Calculated properties

## MoW3ReS9Te (Cm, no. 8)
rVV10 results
density of states within about 0.4 eV of the Fermi level: 0.387 states/eV per atom
spin polarisation near the Fermi level: 7.39 %
largest spin moment on one atom: 0.431 μB
energy of mixing from Mo4ReS9Te and W4ReS9Te in the Cm structure: 1.903 meV/atom